DFT results

r2SCAN-D4//ωB97X-D3(BJ) run on gas-phase dissociative ionization e⁻ + Zn(allyl)Cl → ZnCl⁺ + allyl + 2 e⁻ (remark: not checked against measurements) finished: reaction threshold energy from thermochemistry at 0 K = 11.37 eV
ωB97M-V//ωB97X-D3(BJ) run on the gas-phase dissociative ionization e⁻ + P(SH) → P⁺ + SH + 2 e⁻ (remark: not checked against measurements; a ground state's spin is unsure) finished: reaction threshold energy from thermochemistry at 0 K = 13.04 eV
CCSD(T)//ωB97X-D3(BJ) run on gas-phase dissociative electron attachment e⁻ + (SiMeCl2)2 → CH3SiCl2SiCl2⁻ + CH3, parent molecule: 1,1,2,2-tetrachloro-1,2-dimethyldisilane (remark: not checked against measurements) finished: reaction threshold energy from thermochemistry at 0 K = 0.96 eV
r2SCAN-D4//ωB97X-D3(BJ) run on gas-phase dissociative ionization e⁻ + SiMe2(NiPr2) → SiMe2 + NiPr2⁺ (rearranged) + 2 e⁻ (remark: not checked against measurements) finished: reaction threshold energy from thermochemistry at 0 K = 8.10 eV
PBE0-D3(BJ)//ωB97X-D3(BJ) run on reaction SnI(g) + e⁻ → Sn⁺(g) + I⁻(g) + e⁻ (remark: not checked against measurements) finished: reaction threshold energy from thermochemistry at 0 K = 7.02 eV
ωB97M-V//ωB97X-D3(BJ) run on BClI⁻ formation by electron attachment to gas-phase BClI2 with loss of a neutral iodine atom (remark: not checked against measurements) finished: reaction threshold energy from thermochemistry at 0 K = 1.61 eV
B2GP-PLYP-D3(BJ)//ωB97X-D3(BJ) run on gas-phase dissociative electron attachment e⁻ + ZnMe(OAc) → Zn(OAc)⁻ (rearranged) + CH3 (remark: not checked against measurements) finished: reaction threshold energy from thermochemistry at 0 K = 1.28 eV
PBE0-D3(BJ)//ωB97X-D3(BJ) run on gas-phase dissociative electron attachment e⁻ + Mg(tBu)Cl → Mg(tBu) + Cl⁻ (remark: not checked against measurements) finished: reaction threshold energy from thermochemistry at 0 K = 1.12 eV
B2GP-PLYP-D3(BJ)//ωB97X-D3(BJ) run on gas-phase dissociative electron attachment e⁻ + PMe2(NHMe) → PMe2 + NHMe⁻ (remark: not checked against measurements) finished: reaction threshold energy from thermochemistry at 0 K = 2.78 eV
r2SCAN-D4//ωB97X-D3(BJ) run on the gas-phase dissociative electron attachment e⁻ + SeS2 → SeS + S⁻ (remark: not checked against measurements) finished: reaction threshold energy from thermochemistry at 0 K = 0.39 eV
r2SCAN-D4//ωB97X-D3(BJ) run on WH5⁻ formation by electron attachment to gas-phase WH6 with loss of a neutral hydrogen atom (remark: not checked against measurements) finished: reaction threshold energy from thermochemistry at 0 K = 1.42 eV
PBE0-D3(BJ)//ωB97X-D3(BJ) run on gas-phase dissociative ionization e⁻ + SiI(OMe)2 → SiI(OMe) + OCH3⁺ (rearranged) + 2 e⁻ (remark: not checked against measurements) finished: reaction threshold energy from thermochemistry at 0 K = 10.25 eV
B2GP-PLYP-D3(BJ)//ωB97X-D3(BJ) run on the gas-phase dissociative electron attachment e⁻ + SnMe2(iPr) → SnMe(iPr) + CH3⁻ (remark: not checked against measurements) finished: reaction threshold energy from thermochemistry at 0 K = 1.69 eV
B2GP-PLYP-D3(BJ)//ωB97X-D3(BJ) run on e + SnF(OH)2 → OH + SnF(OH)+ + 2e (dissociative ionization, gas phase) (remark: not checked against measurements) finished: reaction threshold energy from thermochemistry at 0 K = 11.88 eV
CCSD(T)//ωB97X-D3(BJ) run on gas-phase ion-pair formation e⁻ + SnH2(NHMe2) → SnH(NHMe2)⁺ + H⁻ + e⁻ (remark: not checked against measurements) finished: reaction threshold energy from thermochemistry at 0 K = 7.97 eV
PBE0-D3(BJ)//ωB97X-D3(BJ) run on gas-phase dissociative electron attachment e⁻ + SiCpH → SiCp + H⁻ (remark: not checked against measurements) finished: reaction threshold energy from thermochemistry at 0 K = 2.36 eV
PBE0-D3(BJ)//ωB97X-D3(BJ) run on the gas-phase dissociative electron attachment e⁻ + CF3CH2CF3 → CF3CH2CF2 + F⁻, parent molecule: 1,1,1,3,3,3-hexafluoropropane (remark: not checked against measurements) finished: reaction threshold energy from thermochemistry at 0 K = 1.97 eV
r2SCAN-D4//ωB97X-D3(BJ) run on the gas-phase ion-pair formation e⁻ + GaMe2(NHtBu) → GaMe2⁻ + NHtBu⁺ (rearranged) + e⁻ (remark: not checked against measurements) finished: reaction threshold energy from thermochemistry at 0 K = 7.62 eV
r2SCAN-D4//ωB97X-D3(BJ) run on e + InCl2(OH) → OH + InCl2+ + 2e (dissociative ionization, gas phase) (remark: not checked against measurements) finished: reaction threshold energy from thermochemistry at 0 K = 11.56 eV
PBE0-D3(BJ)//ωB97X-D3(BJ) run on dissociation of an isolated SiFBrI2 molecule into SiBrI2 and F⁻ upon capture of a free electron (remark: not checked against measurements) finished: reaction threshold energy from thermochemistry at 0 K = 2.73 eV
B2GP-PLYP-D3(BJ)//ωB97X-D3(BJ) run on dissociation of an isolated CH2Br molecule into CH2 and Br⁻ upon capture of a free electron (remark: not checked against measurements) finished: reaction threshold energy from thermochemistry at 0 K = 0.09 eV
r2SCAN-D4//ωB97X-D3(BJ) run on gas-phase electron-impact dissociative ionization Rh(OH)3 + e⁻ → OH⁺ + Rh(OH)2 + 2e⁻ (remark: not checked against measurements) finished: reaction threshold energy from thermochemistry at 0 K = 16.08 eV
r2SCAN-D4//ωB97X-D3(BJ) run on dissociative ionization of gas-phase IrCl4 by electron impact to give IrCl3⁺ + Cl + 2e⁻ (remark: not checked against measurements; a ground state's spin is unsure) finished: reaction threshold energy from thermochemistry at 0 K = 11.82 eV
B2GP-PLYP-D3(BJ)//ωB97X-D3(BJ) run on reaction CF3CF=CH2(g) + e⁻ → CH2CFCF2⁺(g) + F⁻(g) + e⁻, parent molecule: 2,3,3,3-tetrafluoropropene (remark: not checked against measurements) finished: reaction threshold energy from thermochemistry at 0 K = 9.59 eV
B2GP-PLYP-D3(BJ)//ωB97X-D3(BJ) run on gas-phase reaction e + SiO2 → SiO + O⁺ + 2e (remark: not checked against measurements) finished: reaction threshold energy from thermochemistry at 0 K = 18.01 eV
r2SCAN-D4//ωB97X-D3(BJ) run on electron ionization of gaseous CdI with loss of a neutral iodine atom to leave Cd⁺ + 2e⁻ (remark: not checked against measurements) finished: reaction threshold energy from thermochemistry at 0 K = 10.05 eV
r2SCAN-D4//ωB97X-D3(BJ) run on gas-phase dissociative electron attachment e⁻ + GaMe(iPr) → Ga(iPr) + CH3⁻ (remark: not checked against measurements) finished: reaction threshold energy from thermochemistry at 0 K = 1.62 eV
r2SCAN-D4//ωB97X-D3(BJ) run on gas-phase dissociative ionization e⁻ + nPrNH2 → CH3CH2CH2NH⁺ (rearranged) + H + 2 e⁻, parent molecule: propylamine finished: reaction threshold energy from thermochemistry at 0 K = 9.30 eV
PBE0-D3(BJ)//ωB97X-D3(BJ) run on gas-phase dissociative ionization e⁻ + InMe2(OH2) → InMe2 + H2O⁺ + 2 e⁻ (remark: not checked against measurements) finished: reaction threshold energy from thermochemistry at 0 K = 12.67 eV
r2SCAN-D4//ωB97X-D3(BJ) run on gas-phase dissociative ionization e⁻ + TeCl(NHMe) → TeCl⁺ + NHMe + 2 e⁻ (remark: not checked against measurements) finished: reaction threshold energy from thermochemistry at 0 K = 10.80 eV
ωB97M-V//ωB97X-D3(BJ) run on gas-phase dissociative ionization e⁻ + Zn(OH)(acac) → Zn(acac) + OH⁺ + 2 e⁻, acac: acetylacetonato (remark: not checked against measurements) finished: reaction threshold energy from thermochemistry at 0 K = 17.18 eV
PBE0-D3(BJ)//ωB97X-D3(BJ) run on gas-phase dissociative ionization e⁻ + Pd(allyl)2 → Pd(allyl) + allyl⁺ + 2 e⁻ (remark: not checked against measurements) finished: reaction threshold energy from thermochemistry at 0 K = 11.11 eV